First-principles data

When potassium triniobate (KNb3O8) [Cmcm] is calculated with r2SCAN0, the computed lowest direct bandgap is 5.47 eV.